Calculated properties

[r2SCAN+rVV10] initially clean TiN(100) after adsorption of 11.2 Br atoms per nm², removal of one surface atom as TiBr4(g), cell area 0.71 nm² (remark: not checked against measurements; a rebuilt layer, which a real surface needn't reach; an upper bound): removal energy at the easiest site found, with any ligands taken from the surface = 0.49 eV
[rev-vdW-DF2//r2SCAN+rVV10] Mo(100) slab, initially bare, with F surface coverage of 15.2 atoms per square nanometre, removal of one surface atom as MoF6(g), cell area 0.79 nm² (remark: not checked against measurements; an upper bound; r2SCAN+rVV10's magnetism here may be an artefact): removal energy at the easiest site found, with any ligands taken from the surface = 4.72 eV
[rev-vdW-DF2//r2SCAN+rVV10] Cu(111) slab, initially bare, with Br surface coverage of 4.6 atoms per square nanometre, removal of one surface atom as Cu(g), cell area 0.66 nm² (remark: not checked against measurements; an upper bound): removal energy at the easiest site found, with any ligands taken from the surface = 4.04 eV
[r2SCAN+rVV10] Ru(0001) slab, initially bare, with F surface coverage of 7.9 atoms per square nanometre, removal of one surface atom as RuF5(g), cell area 0.76 nm² (remark: not checked against measurements; an upper bound): removal energy at the easiest site found, with any ligands taken from the surface = 7.56 eV
[RPBE//r2SCAN+rVV10] initially bare Ni(100), after adsorbing 4.2 H per nm², removal of one surface atom as Ni(g), 0.96 nm² cell (remark: not checked against measurements; a rebuilt layer, which a real surface needn't reach; an upper bound; its electronic state is in doubt): removal energy at the easiest site found, with any ligands taken from the surface = 4.99 eV
[RPBE//r2SCAN+rVV10] Si(100)-(2×1) passivated with one H per dimer atom, in which 6.8 H/nm² have been swapped for Cl, removal of one surface atom as SiCl(g), cell area 1.18 nm² (remark: not checked against measurements; an upper bound): removal energy at the easiest site found, with any ligands taken from the surface = 5.04 eV
[RPBE//r2SCAN+rVV10] O-modified Cl:Si0.5Ge0.5(100)-(2×1) (1.6 O adsorbed per nm², initially one Cl per dimer atom), removal of one surface atom as GeCl(g), cell area 1.23 nm² (remark: not checked against measurements; a rebuilt layer, which a real surface needn't reach; an upper bound; one random arrangement of the alloy): removal energy at the easiest site found, with any ligands taken from the surface = 3.05 eV
[RPBE//r2SCAN+rVV10] reconstructed hydroxylated (0001) surface of hexagonal La2O3, carrying OH groups, following adsorption of 6.7 HCl per nm², removal of one surface atom as H2O(g), cell area 1.20 nm² (remark: not checked against measurements; a rebuilt layer, which a real surface needn't reach; an upper bound): removal energy at the easiest site found, with any ligands taken from the surface = 0.34 eV
[RPBE//r2SCAN+rVV10] fluorinated wurtzite ZnO(0001), with 5.6 bridging F per nm², after replacing 1.8 O per nm² by 2 F each, removal of one surface atom as ZnF2(g), 1.08 nm² cell (remark: not checked against measurements; a rebuilt layer, which a real surface needn't reach; an upper bound; the polar slab has an unscreened field): removal energy at the easiest site found, with any ligands taken from the surface = 2.23 eV
[rev-vdW-DF2//r2SCAN+rVV10] hydroxylated (0001) surface of α-Al2O3, carrying 15.3 bridging OH per nm², with 0.7 HCl per nm² adsorbed, removal of one surface atom as H2O(g), cell area 1.37 nm² (remark: not checked against measurements; an upper bound): removal energy at the easiest site found, with any ligands taken from the surface = 1.29 eV
[rev-vdW-DF2//r2SCAN+rVV10] HBr-dosed m-ZrO2(-111), initially clean, at an uptake of 10.5 HBr nm⁻², removal of one surface atom as ZrBr4(g), cell area 1.33 nm² (remark: not checked against measurements; a rebuilt layer, which a real surface needn't reach; an upper bound): removal energy at the easiest site found, with any ligands taken from the surface = 1.20 eV
[r2SCAN+rVV10] GaN(0001), with OH on three in four of the top Ga atoms and H2O on the rest, after replacing 5.7 OH per nm² by Br, removal of one surface atom as GaBr3(g), 1.05 nm² cell (remark: not checked against measurements; a rebuilt layer, which a real surface needn't reach; an upper bound; the polar slab has an unscreened field; the starting surface has a lower form): removal energy at the easiest site found, with any ligands taken from the surface = 4.26 eV
[r2SCAN+rVV10] HCl/a-InGaZnO4 (coverage 6.0 nm⁻², clean starting surface), removal of one surface atom as ZnCl2(g), cell area 1.16 nm² (remark: not checked against measurements; a rebuilt layer, which a real surface needn't reach; an upper bound; one patch of a glass that a learned potential made): removal energy at the easiest site found, with any ligands taken from the surface = 2.30 eV
[rev-vdW-DF2//r2SCAN+rVV10] Pt(110) slab, initially bare, with Cl surface coverage of 18.4 atoms per square nanometre, removal of one surface atom as PtCl4(g), cell area 0.87 nm² (remark: not checked against measurements; a rebuilt layer, which a real surface needn't reach; an upper bound): removal energy at the easiest site found, with any ligands taken from the surface = 3.42 eV
[r2SCAN+rVV10] rearranged amorphous SiO2 with free OH groups after adsorption of 4.1 HCl/nm², removal of one surface atom as H2O(g), cell area 1.45 nm² (remark: not checked against measurements; a rebuilt layer, which a real surface needn't reach; an upper bound; one patch of a glass that a learned potential made): removal energy at the easiest site found, with any ligands taken from the surface = 0.64 eV
[r2SCAN+rVV10] single layer of MoS2 in which 8.6 sulfur atoms per nm² have each been exchanged for 2 O, removal of one surface atom as MoO3(g), cell area 1.40 nm² (remark: not checked against measurements; a rebuilt layer, which a real surface needn't reach; an upper bound): removal energy at the easiest site found, with any ligands taken from the surface = 5.01 eV